HSE06 run on hexagonal MnInO3 (space group #194) finished: computed Eg^dir = 2.25 eV
HSE06 run on orthorhombic NaCuZrSeS2 (space group #63) finished: computed Eg^dir = 1.10 eV, computed band gap including spin-orbit coupling = 1.10 eV
HSE06 run on PbHoInBr6 (space group P-31c) (remark: 4f levels left out) finished: computed Eg^dir = 3.78 eV
HSE06 run on orthorhombic Ca4Mn2Al2O11 (space group #69) finished: computed Eg^dir = 1.07 eV